First-principles data

- orthorhombic HfWTi₂Si₄ (Pmm2, #25), pressurized to 6 GPa: r²SCAN longest distance from Ti to its first shell of neighbours 3.021 Å, change in volume -3.631 %
- monoclinic TiSnS₂Se₂ (C2/m, #12), +0.8% biaxial strain parallel to (100): r2SCAN+rVV10 longest distance from Ti to its first shell of neighbours 2.574 Å, strain normal to the (100) plane -1.019 %
- orthorhombic TiNb₂ (Cmcm, #63), -2% biaxial strain parallel to (100): r²SCAN longest distance from Ti to its first shell of neighbours 3.423 Å, strain normal to the (100) plane 2.430 %
- monoclinic Ti₇Mn₂ (C2/m, #12), +1.6% biaxial strain parallel to (001): r²SCAN longest distance from Ti to its first shell of neighbours 3.089 Å, strain normal to the (001) plane -1.198 %
- orthorhombic ordered Zr₀.₅Ti₂.₅S₄ (Cmmm, #65), uniaxially strained by -1.5% along [001]: r²SCAN longest distance from Ti to its first shell of neighbours 2.505 Å, mean transverse strain 0.451 %
- Ti4CN3 (Cmmm), +0.8% uniaxial strain along [010]: r²SCAN longest distance from Ti to its first shell of neighbours 2.180 Å, mean transverse strain -0.146 %
- monoclinic Ti₂WAl₂ (C2/m, #12), -1.2% biaxial strain parallel to (001): r²SCAN longest distance from Ti to its first shell of neighbours 3.336 Å, strain normal to the (001) plane 0.777 %
- monoclinic ordered Zr₀.₅Ti₀.₅Te₂ (P2/m, #10), uniaxially strained by -2% along [001]: r2SCAN+D3(BJ) longest distance from Ti to its first shell of neighbours 2.789 Å, mean transverse strain 0.444 %
- Zr4TiTaN6 (Amm2), +1% biaxial strain in the (100) plane: r²SCAN longest distance from Ti to its first shell of neighbours 2.244 Å, strain normal to the (100) plane -0.498 %
- orthorhombic Mg₂TiO₄ (Imma, #74): HSE longest distance from Ti to its first shell of neighbours 1.873 Å
- triclinic TiSOCl₆ (P1̄, #2): r2SCAN+D3(BJ) longest distance from Ti to its first shell of neighbours 2.463 Å
- orthorhombic ordered Hf₀.₂₅Ti₀.₇₅Ge (Pmmm, #47): r²SCAN longest distance from Ti to its first shell of neighbours 3.072 Å
- Hf2ZrTiN4 (C2/m), +3% biaxial strain in the (100) plane: r²SCAN longest distance from Ti to its first shell of neighbours 2.272 Å, strain normal to the (100) plane -2.175 %
- monoclinic TiPtTe₄ (P2/m, #10), pressurized to 2 GPa: r2SCAN+D3(BJ) longest distance from Ti to its first shell of neighbours 2.766 Å, change in volume -4.725 %
- Ti2NbCo4Ge4 (Immm), +0.75% biaxial strain in the (010) plane: r²SCAN longest distance from Ti to its first shell of neighbours 2.767 Å, strain normal to the (010) plane -0.598 %
- monoclinic Ti₃Se₄ (C2/m, #12), pressurized to 6 GPa: GGA-PBEsol longest distance from Ti to its first shell of neighbours 2.641 Å, change in volume -6.005 %
- TiMoAs2 (Pmc21), -1% uniaxial strain along [001]: r²SCAN longest distance from Ti to its first shell of neighbours 2.953 Å, mean transverse strain 0.312 %
- Ti3SnO8 (P2), +0.75% uniaxial strain along [100]: r²SCAN longest distance from Ti to its first shell of neighbours 2.154 Å, mean transverse strain -0.277 %
- monoclinic TiVRh (P2/c, #13), pressurized to 10 GPa: r²SCAN longest distance from Ti to its first shell of neighbours 3.174 Å, change in volume -4.787 %
- TiIrSi (Pnma): r²SCAN longest distance from Ti to its first shell of neighbours 2.911 Å
- orthorhombic Ti₅Al (Cmmm, #65), +0.8% biaxial strain parallel to (001): r²SCAN longest distance from Ti to its first shell of neighbours 2.926 Å, strain normal to the (001) plane -0.953 %
- orthorhombic Ti₂NbNi₃Cu₃Al₃ (Imm2, #44), pressurized to 10 GPa: r²SCAN longest distance from Ti to its first shell of neighbours 2.521 Å, change in volume -5.085 %
- monoclinic TiTeSe₂ (Pm, #6), uniaxially strained by +1.2% along [100]: r2SCAN+D3(BJ) longest distance from Ti to its first shell of neighbours 3.090 Å, mean transverse strain -0.160 %
- monoclinic Ti₄Co₂AgIn₄ (P2/m, #10), +2.4% biaxial strain parallel to (001): r²SCAN longest distance from Ti to its first shell of neighbours 2.615 Å, strain normal to the (001) plane -1.750 %
- In2Ti2O7 (C2/m), -1% biaxial strain in the (001) plane: HSE longest distance from Ti to its first shell of neighbours 1.880 Å, strain normal to the (001) plane 1.090 %
- orthorhombic BaPbTi₂O₆ (Amm2, #38), pressurized to 5 GPa: GGA-PBEsol longest distance from Ti to its first shell of neighbours 2.061 Å, change in volume -3.536 %
- orthorhombic Co₅CuTi₆ (Cmmm, #65), +1% biaxial strain parallel to (100): GGA-PBEsol longest distance from Ti to its first shell of neighbours 2.604 Å, strain normal to the (100) plane -1.107 %
- monoclinic TiPdAu₆ (C2/m, #12), uniaxially strained by +1% along [100]: r²SCAN longest distance from Ti to its first shell of neighbours 2.898 Å, mean transverse strain -0.426 %
- orthorhombic TiAlO₃ (Pnma, #62), uniaxially strained by -3% along [010]: r²SCAN longest distance from Ti to its first shell of neighbours 2.314 Å, mean transverse strain 0.885 %
- monoclinic Ti₃NbAl₈ (Cm, #8), uniaxially strained by -1% along [010]: r²SCAN longest distance from Ti to its first shell of neighbours 3.045 Å, mean transverse strain 0.265 %
- monoclinic Ti₂P₂O₉ (P2₁/c, #14), uniaxially strained by +1.6% along [010]: HSE longest distance from Ti to its first shell of neighbours 1.974 Å
- monoclinic TiNb₄ (C2/m, #12), uniaxially strained by +0.8% along [100]: r²SCAN longest distance from Ti to its first shell of neighbours 3.288 Å, mean transverse strain -0.278 %